DFT results

compound	symmetry	case	theory	remark	result
MgLaCu2	Fm-3m	+1.2% biaxial strain in the (111) plane	PET-OMAD-S (machine-learned potential)	-	volume 20.0 Å³ per atom
C4 Nb1 W3	P-6m2	-	PBEsol	-	formation energy -0.24 eV per atom
Cr1 Mo2 Nb1 O6	R3	at the lattice parameters of VMo2CrO6	PBEsol+DMFT	-	largest lasting moment of a d shell in the paramagnet 0.525 μB; largest instantaneous moment of a d shell 1.913 μB; mass enhancement of the quasiparticles 1.387
Hf1 Mg2 O4	C2/m	-	SevenNet-0 (machine-learned potential)	-	volume 13.1 Å³ per atom
Ba1 Cu1 Ga2 Zn1	I-4m2	-	HSE06	-	lowest optical phonon at the zone centre (negative if imaginary) 49.24 cm⁻¹
Mg1 Te1	R-3m	uniaxially strained by -1% along [11-20]	PET-OMat-S+D3(BJ) (machine-learned potential)	-	lowest optical phonon at the zone centre (negative if imaginary) 62.60 cm⁻¹
Ga3 Mo1 Zn3	R-3m	-	PBEsol	without LO-TO splitting	highest zone-center phonon 283 cm⁻¹
Cu1 Fe1 N1	P4/nmm	pressurized to 8 GPa	TPSS	-	computed band gap 0.00 eV